DFT results

Q: What does transition-state theory on r²SCAN+rVV10 give for the reaction MoCl5 → MoCl4* + Cl* at a full inhibitor layer of benzoic acid (bound by PhCOOH → C7H5O2* + ½ H2; 2.0 per nm²), less one molecule per cell, on bare W(110) (1.48 nm² cell, gas at 10 Pa) (remark: not checked against measurements; from a constrained structure, not a true saddle; the product can fall back, so it assumes a further step that takes 1 s; with estimated vibrations)?
A: The log10 of the net rate per site in s⁻¹ at 250 °C, for this reaction in the absence of competing ones is 2.1, the log10 of the net rate per site in s⁻¹ at 400 °C, for this reaction in the absence of competing ones is 1.8 and the log10 of the net rate per site in s⁻¹ at 550 °C, for this reaction in the absence of competing ones is 1.7.

Q: What does optB88-vdW//r²SCAN+rVV10 give for the reaction O-H* + Hf(MeCp)2Me(OMe) → O-Hf(MeCp)2Me* + MeOH (Hf(MeCp)2Me(OMe) = methoxo(methyl)bis(methylcyclopentadienyl)hafnium) on a-Si2N2O with mixed termination (1.7 NH2 + 3.4 OH + 3.4 NH per nm²) (1.18 nm² supercell) (remark: not checked against measurements; its edge-sharing tetrahedra may be unusually reactive; one patch of a glass that a learned potential made; the slab has a lower form)?
A: The E(adsorbed products) − E(separated reactants) is -0.91 eV, the reaction energy between isolated reactants and isolated products is -0.75 eV and the ΔE_des (gaseous product) is 0.15 eV.

Task: estimate the transition-state theory on optB88-vdW//r²SCAN+rVV10 result for (ethylcyclopentadienyl)(pyrrolyl)ruthenium adsorbed on a full inhibitor layer of acetic acid (bound by AcOH → C2H3O2* + ½ H2; 5.6 per nm²) on bare TiN(100) (1.78 nm² cell) (remark: not checked against measurements; its electronic state is in doubt; with estimated vibrations).
Answer: log10 of the first-order rate constant for molecular desorption in s⁻¹ at 150 °C 10.6, log10 of the first-order rate constant for molecular desorption in s⁻¹ at 250 °C 12.0 and log10 of the first-order rate constant for molecular desorption in s⁻¹ at 350 °C 13.0

Q: What does optB88-vdW//r²SCAN+rVV10 give for dicarbonyl(cyclopentadienyl)cobalt adsorbed on a full inhibitor layer of bis(dimethylamino)dimethylsilane (bound by SiMe2(NMe2)2 + H* → SiC4H12N* + C2H7N; 2.1 per nm²), less one molecule per cell, on amorphous SiO2 with 4.1 OH/nm² (1.45 nm² supercell) (remark: not checked against measurements; one patch of a glass that a learned potential made; the reference layer relaxed to a lower form; the slab has a lower form)?
A: The E_ads of the molecule (negative = bound) is -0.87 eV.

Task: estimate the transition-state theory on rev-vdW-DF2//r²SCAN+rVV10 result for the reaction Ru(C5H5)* + H2 → RuH(C5H5)* + H* (with that H on an atom that held the fragment) on amorphous TiO2 with 4.1 OH per nm², carrying the product of O-H* + RuCp2 → O-Ru(C5H5)* + CpH (1.46 nm² cell, gas at 10 Pa) (remark: not checked against measurements; a lower path may exist; includes a rearrangement of the surface; one patch of a glass that a learned potential made).
Answer: activation energy of the reaction from the adsorbed state, from the local Arrhenius slope at 250 °C 0.97 eV, log10 k_fwd (k_fwd in s⁻¹, adsorbed reactant) at 250 °C 3.5 and log10(r_fwd / s⁻¹) per site at 250 °C, reverse reaction neglected -4.4

Task: estimate the transition-state theory on rev-vdW-DF2//r²SCAN+rVV10 result for the reaction O-H* + Ru(EtCp)2 → O-Ru(EtCp)* + EtCpH (Ru(EtCp)2 = bis(ethylcyclopentadienyl)ruthenium) at a full inhibitor layer of (dimethylamino)trimethylsilane (bound by SiMe3(NMe2) + H* → SiC3H9* + C2H7N; 2.3 per nm²) on hydroxylated rutile SnO2(110), with 4.7 terminal OH and 4.7 bridging OH per nm² (1.29 nm² supercell, gas pressure 10 Pa) (remark: not checked against measurements; from a constrained structure, not a true saddle; its electronic state is in doubt; sensitive to the slab's thickness; with estimated vibrations).
Answer: activation energy of the reaction from the adsorbed state, from the local Arrhenius slope at 250 °C 5.69 eV, log10 k_fwd (k_fwd in s⁻¹, adsorbed reactant) at 250 °C -40.4 and decadic logarithm of the reaction probability per incident molecule at 250 °C -55.2

Q: What does transition-state theory on optB88-vdW//r²SCAN+rVV10 give for the reaction C4H12NSi* → CH3* + C3H9NSi* at a full inhibitor layer of bis(dimethylamino)dimethylsilane (bound by SiMe2(NMe2)2 → SiC4H12N* + C2H6N*; 1.3 per nm²) on pristine C54-TiSi2(001) (1.57 nm² supercell) (remark: r2SCAN+rVV10 missed its lab check on layers' densities and losses; the products may lie far above their lowest places; the slab has a lower form; with estimated vibrations)?
A: The log k_b (base 10, backward reaction, s⁻¹) at 250 °C is 7.7.

Task: estimate the transition-state theory on r²SCAN+rVV10 result for tricarbonyl(trimethylenemethane)ruthenium adsorbed on a full inhibitor layer of CF3C2H4SH (bound by CF3C2H4SH → C3H4SF3* + ½ H2; 5.7 per nm²), less one molecule per cell, on bare Ru(0001) surface (1.57 nm² supercell, gas pressure 10 Pa) (remark: not checked against measurements; the reference layer relaxed to a lower form; with estimated vibrations).
Answer: log10(θ) at adsorption-desorption equilibrium for the intact molecule, 250 °C, reactions ignored -7.7

Q: What does HSE06-D3(BJ)//r²SCAN+rVV10 give for the reaction Ge-H* + MoOCl4 → Ge-MoOCl3* + HCl on H-passivated Ge(100)-2×1 with each dimer atom bonded to one H (1.28 nm² supercell) (remark: r2SCAN+rVV10 missed its lab check on barriers; its electronic state is in doubt; the path was followed in a higher electronic state)?
A: The apparent barrier (transition state vs. separated reactants) is -0.27 eV.

Q: What does rev-vdW-DF2//r²SCAN+rVV10 give for a full inhibitor layer of butylphosphonic acid (bound by BuPO3H2 → PC4H10O3* + ½ H2) on bare c-TaN(100) (distorted) (grafting density 5.2 molecules/nm², 1.54 nm² simulation cell) (remark: r2SCAN+rVV10 missed its lab check on layers' densities and losses; its electronic state is in doubt; r2SCAN+rVV10's magnetism here may be an artefact)?
A: The layer-averaged reaction energy per molecule is -3.85 eV.

Task: estimate the rev-vdW-DF2//r²SCAN+rVV10 result for the reaction Ru(EtCp)2 → C14H17Ru* + H* (by C-H scission; Ru(EtCp)2 = bis(ethylcyclopentadienyl)ruthenium) at a full inhibitor layer of aniline (bound by aniline → C6H6N* + ½ H2; 3.0 per nm²), less one molecule per cell, on bare Rh(111) surface (0.99 nm² supercell) (remark: not checked against measurements; its electronic state is in doubt; r2SCAN+rVV10's magnetism here may be an artefact).
Answer: apparent barrier (transition state vs. separated reactants) -0.45 eV, activation barrier relative to the adsorbed state 0.49 eV, shift of the transition-state energy by the inhibitor, inhibited less uninhibited surface, each at its best site 0.98 eV and E(adsorbed products) − E(separated reactants) -1.00 eV

Q: What does transition-state theory on r²SCAN+rVV10 give for the reaction MoCl5 → MoCl4* + Cl* at a full inhibitor layer of (dimethylamino)trimethylsilane (bound by SiMe3(NMe2) + H* → SiC3H9* + C2H7N; 3.9 per nm²) on amorphous Ta2O5 with 4.7 OH/nm² (1.27 nm² supercell, gas pressure 10 Pa) (remark: not checked against measurements; from a constrained structure, not a true saddle; includes a rearrangement of the surface; one patch of a glass that a learned potential made; the slab has a lower form; with estimated vibrations)?
A: The log₁₀ of the Arrhenius prefactor for the surface reaction starting from the adsorbed state, in s⁻¹, at 400 °C is 12.4.

Q: What does transition-state theory on HSE06-D3(BJ)//r²SCAN+rVV10 give for the reaction O-H* + Mo(C6H6)2 → O-Mo(C6H6)(C6H6·H)* on amorphous MoO3 with an OH density of 4.1 nm⁻², as a model of native Mo oxide (1.46 nm² supercell, gas pressure 10 Pa) (remark: r2SCAN+rVV10 missed its lab check on sticking probabilities; a higher saddle may lie on the way; a lower path may exist; a structure isn't fully relaxed; an unconfirmed saddle; an upper limit; one patch of a glass that a learned potential made; with estimated vibrations)?
A: The log10 k_fwd (k_fwd in s⁻¹, adsorbed reactant) at 250 °C is 2.1.

Q: What does transition-state theory on HSE06-D3(BJ)//r²SCAN+rVV10 give for the reaction Mo(C6H6)(C6H6·H)* + H2 → MoH(C6H6)(C6H6·H)* + H* (with that H on an atom that held the fragment) on β-Si3N4(0001) with 6.0 OH and 6.0 NH per nm², carrying the product of O-H* + Mo(C6H6)2 → O-Mo(C6H6)(C6H6·H)* (1.50 nm² cell, gas at 10 Pa) (remark: not checked against measurements; a higher saddle may lie on the way; a lower path may exist; the slab has a lower form; with estimated vibrations)?
A: The log10 k_fwd (k_fwd in s⁻¹, adsorbed reactant) at 250 °C is 1.5.

Task: estimate the transition-state theory on optB88-vdW//r²SCAN+rVV10 result for the reaction MoF6 → MoF5* + F* on NiAl(110) (clean surface) (0.92 nm² supercell, gas pressure 10 Pa) (remark: r2SCAN+rVV10 missed its lab check on sticking probabilities; a higher saddle may lie on the way; a lower path may exist; other bonds change too; the adsorbed molecule has a nearly broken bond).
Answer: log10 of the net rate per site in s⁻¹ at 150 °C, for this reaction in the absence of competing ones 4.2, log10 of the net rate per site in s⁻¹ at 250 °C, for this reaction in the absence of competing ones 4.2, log10 of the net rate per site in s⁻¹ at 350 °C, for this reaction in the absence of competing ones 4.0 and log10 of the net rate per site in s⁻¹ at 450 °C, for this reaction in the absence of competing ones 3.8

Q: What does transition-state theory on rev-vdW-DF2//r²SCAN+rVV10 give for the reaction Si-H* + Ru(EtCp)2 → Si-Ru(EtCp)* + EtCpH (Ru(EtCp)2 = bis(ethylcyclopentadienyl)ruthenium) at a full inhibitor layer of butanethiol (bound by BuSH + NH2* → C4H9S* + NH3; 3.4 per nm²), less one molecule per cell, on Si(100)-(2×1), with one NH2 and one H on each dimer, and every NH2 on the same side of the row (1.18 nm² cell, gas at 10 Pa) (remark: not checked against measurements; a spectator ligand has slipped on or left its metal; an unconfirmed saddle; with estimated vibrations)?
A: The log k_b (base 10, backward reaction, s⁻¹) at 250 °C is 2.5 and the decadic logarithm of the reaction probability per incident molecule at 250 °C is -20.9.